Computed values

crystal, symmetry, system, method, result, expt.
rock-salt SrO, Fm-3m, -, HSE06, calculated direct band gap 4.88 eV; mass per unit volume 5.03 g/cm^3; energy above the lowest-energy combination of other phases -777 meV per atom, "smallest direct gap = 5.79 eV (NaCl structure, 2 K, at X), density = 5.1 g/cm³ (cubic, 298 K)"
beta-pyrochlore CsW2O6, -, -, PBEsol, mass per unit volume 7.20 g/cm^3; Fermi-level density of states 0.68 per eV per atom, -
cubic In2HfCl6 (indium hafnium chloride), #225, start: r²SCAN, GW (G₀W₀@r2SCAN), calculated band gap 5.46 eV, -
ZrPCl, Pmmn, -, vdW-DF3-opt2, heat of formation -1.40 eV atom⁻¹, -
tetragonal SrMnCoSi2 (strontium manganese cobalt silicide), #123, -, r²SCAN, magnetic moment per atom 0.09 μB per atom, -
monoclinic RbP3O8, #5, -, r²SCAN, heat of formation -2.25 eV atom⁻¹, -
UTa5Si3, Fmmm, -, PBE, mass per unit volume 13.27 g/cm^3; energy above the lowest-energy combination of other phases 119 meV per atom; atomisation energy per atom 7.16 eV atom⁻¹; Fermi-level density of states 1.00 per eV per atom, -
alpha-PbO2-type stannic oxide, -, -, r²SCAN, mass per unit volume 7.03 g/cm^3; energy above the lowest-energy combination of other phases 17 meV per atom; atomisation energy per atom 4.83 eV atom⁻¹, "SnO2 (P42/mnm): density = 6.95 g/cm³ (298 K), cohesive energy = 1381.1 kJ/mol (atomisation enthalpy at 298 K)"
CsLi2TaS4, I-42m, -, r2SCAN+rVV10, magnetic moment per atom 0.00 μB per atom, -
orthorhombic BaAu2P4 (barium gold phosphide), #70, -, r²SCAN, shear modulus 16 GPa; elastic modulus (E) 42 GPa, -
Rb2CO3, Cmcm, -, r²SCAN, heat of formation -1.77 eV atom⁻¹, Rb2CO3 (P21/c): formation enthalpy = -1136 kJ/mol (298 K)
tetragonal CaBeSiO4, #82, -, HSE06, calculated direct band gap 7.54 eV, -
monoclinic Li2NiMoO4 (lithium nickel molybdenum oxide), #15, -, r2SCAN+U, heat of formation -1.91 eV atom⁻¹, -
orthorhombic YPaW2N6 (yttrium protactinium tungsten nitride), #44, -, r²SCAN, bulk modulus K 268 GPa, -
orthorhombic CaMn2B6 (calcium manganese boride), #71, -, r²SCAN, heat of formation -0.46 eV atom⁻¹, -
tetragonal Li2MgTiO4 (lithium magnesium titanium oxide), #119, -, r²SCAN, first-step Li extraction capacity 357 mAh/g; Li capacity of the first reduction step 71 mAh/g, -
rhombohedral MgCoSe2 (magnesium cobalt selenide), #160, -, r2SCAN+rVV10, volume 23.6 Å³/atom, -
hexagonal Mg2TaB4 (magnesium tantalum boride), #191, -, r²SCAN, heat of formation -0.36 eV atom⁻¹, -
rhombohedral Li7N2Cl, #166, -, HSE06, volume 11.7 Å³/atom, -
monoclinic CPNBr2, #4, -, r2SCAN+D4, volume 25.9 Å³/atom, -
rhombohedral VBrF, #166, -, r2SCAN+rVV10, calculated direct band gap 2.12 eV, -
tetragonal TlSnSbO6, #113, -, r2SCAN+rVV10, mass per unit volume 7.95 g/cm^3; atomisation energy per atom 4.36 eV atom⁻¹, -
cubic thallium(I) orthophosphate, #225, -, r2SCAN+rVV10, heat of formation -1.61 eV atom⁻¹, -
monoclinic AgMg3InS5 (silver magnesium indium sulfide), #12, -, r²SCAN, heat of formation -1.19 eV atom⁻¹, -
hexagonal NaTaO2 (sodium tantalum oxide), #194, -, r²SCAN, volume 10.8 Å³/atom, -
W2RhB2, Cmmm, -, r²SCAN, volume 11.2 Å³/atom, -
La2Rh2Bi, P63/mmc, -, r²SCAN, magnetic moment per atom 0.17 μB per atom, -
monoclinic MnCrF5 (manganese chromium fluoride), #15, -, a test of r2SCAN+U's magnetic order (no splitting calculated), average altermagnetic splitting ⟨ΔE⟩ from HSE06 0.000 eV, -
V5W5Ge2C8, R3m, -, r²SCAN, heat of formation -0.34 eV atom⁻¹, -
cubic CaSnF6 (calcium tin fluoride), #225, -, r²SCAN, magnetic moment per atom 0.00 μB per atom, -
BaHgInF7, P1, -, HSE06, heat of formation -2.70 eV atom⁻¹, -
monoclinic Eu2SiSe4, #4, -, the free ion's multiplets, theoretical free-ion effective moment per f ion at 300 K 7.9 μ_B, -